monoclinic ordered Tl2Cd0.5Hg0.5Se2 (#10) was studied in GLLB-SC (remark: doubtful), where its electron effective mass equals 0.27 electron masses. Within MACE-MPA-0 (machine-learned potential), a neutral Se antisite on the S site in tetragonal ordered HgS0.25Se0.5Te0.25 (#121) (32-atom cell, μ_i = μ_i(pure element)) is found to have a formation energy of -0.2 eV. monoclinic NiPt7Al4 (#6) was studied in PET-OMat-S (machine-learned potential), where its shear modulus (Hill average) equals 66.36 GPa, its Young's modulus (Hill average) equals 178.8 GPa, its highest zone-centre vibration of the computed cell equals 333.1 cm⁻¹, its energy of mixing from Ni2Al and Pt2Al in the Pnma structure equals -9.653 meV/atom, its Poisson's ratio (Hill average) equals 0.347 and its longitudinal speed of sound in a polycrystal equals 4.407 km/s. Within HISS, the (010) surface of monoclinic In5NP2As2 (#8) (d_slab = 8.2 Å) is found to have an ionization energy of 5.8 eV.